A substitutional P impurity at the C site in 3C-SiC (F-43m) (defect charge +1, concentration 1e20 cm⁻³, carrier-phonon scattering not included) was studied in HSE06 (partly with r2SCAN force constants) + T-matrix and Boltzmann transport (remark: the same calculation in r2SCAN missed its lab check on dopants that give free carriers; may not be converged in the phonon mesh), where its lattice thermal conductivity at 300 K (with only the defect's mass change) equals 423 W/(m K).